Simulation summary

* Mg2Zr4Ti [Cmmm, orthorhombic]: r²SCAN density of states at the Fermi level 0.86 per eV per atom